trigonal PtSSe3Zr (P3m1), +1.5% biaxial strain in the (0001) plane; rVV10; density of states within about 0.2 eV of the Fermi level: 0.137 states/eV per atom; energy relative to the unstrained cell: 4.685 meV/atom; mean in-plane stress, positive in tension: 2.095 GPa
tetragonal CuSn2 (I4/mcm), on the lattice of AgSn2; PET-OMAD-S (machine-learned potential); lowest optical phonon at the zone centre (negative if imaginary): 48.29 cm⁻¹
hexagonal BBaCaFO3 (P-6); SevenNet-l3i5 (machine-learned potential); formation energy: -3.07 eV per atom
orthorhombic Ga3Hf2Zr (Cmmm), +1.5% biaxial strain in the (001) plane; DFT-HSE06 (remark: without LO-TO splitting); highest zone-center phonon frequency: 216 cm⁻¹
trigonal NiO6SeSr (P312), on the lattice of SrNiTeO6; DFT-r2SCAN; calculated smallest direct gap: 1.412 eV
Y3InO (Pm-3m); optB86b-vdW; calculated band gap: 0.00 eV
tetragonal Cl4CsGeRb (I4mm), -1% uniaxial strain along [110]; GLLB-SC; calculated smallest direct gap: 2.724 eV
tetragonal Ag4Ti3 (I4/mmm); DFT-PBEsol; elastic constant C13: 109.3 GPa; elastic constant C33: 183.6 GPa; elastic constant C44: 84.28 GPa; largest spin moment on one atom: 0.485 μB; Poisson's ratio (Hill average): 0.328